| Formula | Space group | System | Method | Remark | Result |
|---|---|---|---|---|---|
| Ca2LaGa6 | P6/mmm | - | r2SCAN | - | density of states within about 0.2 eV of the Fermi level 0.376 states/eV per atom; shear modulus (Hill average) 46.33 GPa; Young's modulus (Hill average) 110.2 GPa; elastic constant C11 153.2 GPa; elastic constant C12 37.79 GPa; elastic constant C13 19.15 GPa |
| Nb$_{2}$CSe$_{2}$ | P$\bar{3}$m1, no. 164 | - | rVV10 | - | density of states within about 0.2 eV of the Fermi level 0.216 states/eV per atom |
| FeCo$_{3}$Pd$_{3}$ | Imm2, no. 44 | (010) surface plane, 5.3 Å thin film | r2SCAN | - | density of states within about 0.2 eV of the Fermi level 0.665 states/eV per atom; spin polarisation near the Fermi level -51.99 %; largest spin moment on one atom 3.256 μB |
| HfMoN$_{2}$ | Pnma, no. 62 | (010) surface plane, 4.5 Å thin film | PBEsol | - | density of states within about 0.2 eV of the Fermi level 0.593 states/eV per atom |
| AgCuNiSn | Ama2, no. 40 | (010) surface plane, 8.9 Å thin film | r2SCAN | doubtful | density of states within about 0.2 eV of the Fermi level 0.478 states/eV per atom |
| Zr$_{2}$IrP | P2$_{1}$/m, no. 11 | (001) surface plane, 14.1 Å thin film | r2SCAN | - | density of states within about 0.2 eV of the Fermi level 0.595 states/eV per atom |
| Mg$_{3}$Ir$_{2}$Cu | Cmmm, no. 65 | (100) surface plane, 8.6 Å thin film | HSE06 | - | density of states within about 0.2 eV of the Fermi level 0.286 states/eV per atom |
| CaCo$_{4}$Sn$_{6}$ | I$\bar{4}$2m, no. 121 | (001) surface plane, 13.9 Å thin film | BLYP | - | density of states within about 0.2 eV of the Fermi level 0.585 states/eV per atom |
| Co$_{3}$PtNi$_{2}$ | I4$_{1}$/amd, no. 141 | (001) surface plane, 5.3 Å thin film | PBEsol | - | density of states within about 0.2 eV of the Fermi level 1.594 states/eV per atom; spin polarisation near the Fermi level -76.36 %; largest spin moment on one atom 1.989 μB |
| PdCu$_{2}$Sn$_{2}$ | P$\bar{6}$m2, no. 187 | - | SOGGA | - | density of states within about 0.2 eV of the Fermi level 0.287 states/eV per atom |
| Ni$_{2}$Sn | P6$_{3}$/mmc, no. 194 | - | LDA | - | density of states within about 0.2 eV of the Fermi level 0.635 states/eV per atom |
| Fe$_{2}$Pt$_{3}$ | Fdd2, no. 43 | - | mBEEF | - | density of states within about 0.2 eV of the Fermi level 0.673 states/eV per atom; spin polarisation near the Fermi level -48.05 %; largest spin moment on one atom 3.354 μB |
| Sc$_{5}$Ru$_{4}$In | P4/mmm, no. 123 | (110) surface plane, 4.5 Å thin film | PBEsol | doubtful | density of states within about 0.2 eV of the Fermi level 0.808 states/eV per atom |
| Mg$_{2}$Si | P4/nmm, no. 129 | (100) surface plane, 10.3 Å thin film | HSE06 | - | density of states within about 0.2 eV of the Fermi level 0.203 states/eV per atom |
| CoIn$_{2}$ | Fddd, no. 70 | (010) surface plane, 7.0 Å thin film | PBEsol | - | density of states within about 0.2 eV of the Fermi level 0.965 states/eV per atom; spin polarisation near the Fermi level -48.51 %; largest spin moment on one atom 1.245 μB |
| TaFe | Pm$\bar{3}$m, no. 221 | (110) surface plane, 4.3 Å thin film | HSE06 | - | density of states within about 0.2 eV of the Fermi level 0.510 states/eV per atom; spin polarisation near the Fermi level -29.63 %; largest spin moment on one atom 2.336 μB |
| RuIrNi$_{2}$Al$_{4}$ | R$\bar{3}$m, no. 166 | - | r2SCAN+rVV10 | - | density of states within about 0.2 eV of the Fermi level 0.520 states/eV per atom |
| Rh$_{3}$Cu$_{7}$ | C2/m, no. 12 | (110) surface plane, 7.0 Å thin film | WC | - | density of states within about 0.2 eV of the Fermi level 1.070 states/eV per atom |
| ordered Hf$_{0.5}$Zr$_{0.5}$Ga | I$\bar{4}$m2, no. 119 | - | r2SCAN | - | density of states within about 0.2 eV of the Fermi level 0.466 states/eV per atom |
| Y2Ni2Ga | Immm | (010) surface, 5.3 Å film | r2SCAN+rVV10 | - | density of states within about 0.2 eV of the Fermi level 0.940 states/eV per atom |
| Ag$_{3}$Al$_{4}$ | R$\bar{3}$m, no. 166 | (11$\bar{2}$0) surface plane, 5.9 Å thin film | r2SCAN | doubtful: the cells may differ in a second way, such as a distortion that only some of them made, so their differences needn't come from the stated change | density of states within about 0.2 eV of the Fermi level 0.230 states/eV per atom |
| Sc$_{6}$Sn$_{2}$O | P$\bar{3}$m1, no. 164 | (0001) surface plane, 15.3 Å thin film | r2SCAN+D3(BJ)-ATM | - | density of states within about 0.2 eV of the Fermi level 1.179 states/eV per atom |
| ordered Sn$_{0.25}$Ge$_{0.75}$ | P2/m, no. 10 | (100) surface plane, H-terminated 20.5 Å slab | PBEsol | - | density of states within about 0.2 eV of the Fermi level 0.031 states/eV per atom |
| ThSb | - | (110)-oriented film, ~11 Å thick | HISS | - | density of states within about 0.2 eV of the Fermi level 0.605 states/eV per atom |
| Pd3CuZn | Cmcm | (001) surface, 4.0 Å film | HSE06 | - | density of states within about 0.2 eV of the Fermi level 0.316 states/eV per atom |
| TaWMo | - | (100)-oriented film, ~13 Å thick | HSE06 | - | density of states within about 0.2 eV of the Fermi level 0.625 states/eV per atom |
| ScCoGe | - | (10$\bar{1}$0)-oriented film, roughly 11 angstroms thick, using the ordered phase's crystallographic axes, outermost scandium atoms replaced by yttrium | LDA | - | density of states within about 0.2 eV of the Fermi level 0.858 states/eV per atom |
| PtNb$_{2}$Se$_{6}$ | C2/m, no. 12 | ultrathin sheet, thickness of 2 layers | rVV10 | - | density of states within about 0.2 eV of the Fermi level 0.204 states/eV per atom |
| WCo | P6$_{3}$/mmc, no. 194 | (10$\bar{1}$0) surface plane, 8.3 Å thin film | r2SCAN | - | density of states within about 0.2 eV of the Fermi level 0.972 states/eV per atom |
| Ti$_{2}$Ni$_{2}$Sn | P4$_{2}$/mnm, no. 136 | (100) surface plane, 6.7 Å thin film | LDA | - | density of states within about 0.2 eV of the Fermi level 0.915 states/eV per atom |
| Pd$_{2}$AgSn$_{8}$ | C2/m, no. 12 | (100) surface plane, 8.2 Å thin film | PBEsol | - | density of states within about 0.2 eV of the Fermi level 0.556 states/eV per atom |
| Ti$_{5}$O$_{2}$ | C2/c, no. 15 | (001) surface plane, 8.0 Å thin film | PBEsol | - | density of states within about 0.2 eV of the Fermi level 0.888 states/eV per atom |